RuAl(110) (clean surface), surface Ru atom (bonded to 6 Al and 4 Ru, and to Si of the adsorbate; 0.1 Å below the adsorbate-free surface's top heavy atom) beside intact adsorbed SiF4, adsorbate coverage of 1.00 per nm² | PBEsol ΔSCF on r2SCAN+rVV10 geometries (remark: its lab check passed, but had no case like this; partly dissociated, with a bond stretched by over 18%; at best metastable, as a reacted form is lower) | Ru 3d5/2 binding energy shift relative to the substrate peak 0.08 eV